{"compound": "ordered PbS0.625Se0.375", "space_group": "Pmm2, orthorhombic", "system": "neutral Pb vacancy (site 2 of 8), 32-atom supercell", "method": "HSE06 hybrid DFT", "theoretical width of the largest electronic gap close to E_F [eV]": 0.902, "theoretical energy gap between occupied and unoccupied states [eV]": 0.000}
{"compound": "ordered Ga0.75Al0.25P0.5Sb0.5", "space_group": "C2, monoclinic", "system": "neutral Al vacancy, 32-atom supercell", "method": "MS0", "theoretical width of the largest electronic gap close to E_F [eV]": 0.635, "theoretical energy gap between occupied and unoccupied states [eV]": 0.000}
{"compound": "Cs2AuCuSe2", "space_group": "C2/m", "system": "neutral Cs-on-Au antisite, 36-atom cell", "method": "HSE06 hybrid DFT", "theoretical width of the largest electronic gap close to E_F [eV]": 2.562, "theoretical energy gap between occupied and unoccupied states [eV]": 2.562}
{"compound": "cassiterite (SnO2)", "system": "P on the O site, with 12.5% phosphorus", "method": "HSE06 hybrid DFT", "theoretical width of the largest electronic gap close to E_F [eV]": 0.750, "theoretical energy gap between occupied and unoccupied states [eV]": 0.750, "net spin magnetisation per cell [Bohr magnetons]": 1, "maximum spin magnetic moment on a single atom [Bohr magnetons]": 0.567, "experiment": "undoped SnO2 (tetragonal, P42/mnm): band gap = 3.6 eV"}
{"compound": "Ag2H2OFI", "space_group": "P21, monoclinic", "system": "Cl on the F site, sublattice concentration 1/4", "method": "mTASK", "theoretical width of the largest electronic gap close to E_F [eV]": 2.817, "theoretical energy gap between occupied and unoccupied states [eV]": 2.817}
{"compound": "CsKCdSn", "space_group": "Amm2", "system": "neutral Cs vacancy, 32-atom cell", "method": "HSE06 hybrid DFT", "theoretical width of the largest electronic gap close to E_F [eV]": 0.227, "maximum spin magnetic moment on a single atom [Bohr magnetons]": 0.197}
{"compound": "Cs4Au2HCl", "space_group": "P2/m", "system": "neutral Cl interstitial, 32-atom cell", "method": "HSE06 hybrid DFT", "theoretical width of the largest electronic gap close to E_F [eV]": 1.339, "theoretical energy gap between occupied and unoccupied states [eV]": 0.000}
{"compound": "LiCaGaN2", "space_group": "P21/c", "method": "DD-RSH-CAM", "theoretical width of the largest electronic gap close to E_F [eV]": 4.003, "theoretical energy gap between occupied and unoccupied states [eV]": 4.003}
{"compound": "LaSF", "space_group": "P63/mmc, hexagonal", "system": "neutral interstitial S, 24-atom supercell", "method": "r2SCAN meta-GGA", "theoretical width of the largest electronic gap close to E_F [eV]": 2.107, "theoretical energy gap between occupied and unoccupied states [eV]": 2.107, "experiment": "undoped LaSF (tetragonal, PbFCl type, P4/nmm): optical gap = 3.0 eV (diffuse reflectance)"}
{"compound": "Mg5VO6", "space_group": "C2/m", "system": "neutral Mg vacancy (site 1 of 3), 36-atom cell", "method": "r²SCAN+D3(BJ)", "theoretical width of the largest electronic gap close to E_F [eV]": 2.191, "theoretical energy gap between occupied and unoccupied states [eV]": 0.000}
{"compound": "Ga4B3P7", "space_group": "Cm, monoclinic", "system": "neutral P vacancy (site 2 of 7), 42-atom supercell", "method": "DFT-LDA", "remark": "doubtful: the moment doesn't fit the electron count, so bands are partly filled on this k-mesh", "theoretical width of the largest electronic gap close to E_F [eV]": 0.218, "theoretical energy gap between occupied and unoccupied states [eV]": 0.000}
{"compound": "Al2NP", "space_group": "R3m", "system": "neutral Al vacancy (4-fold site), 52-atom cell", "method": "HSE06+D3(BJ)", "remark": "doubtful: a hybrid seldom loses a moment, so this one has probably kept a false state from its start", "theoretical width of the largest electronic gap close to E_F [eV]": 0.407, "theoretical energy gap between occupied and unoccupied states [eV]": 0.000, "net spin magnetisation per cell [Bohr magnetons]": 0.015, "maximum spin magnetic moment on a single atom [Bohr magnetons]": 0.003}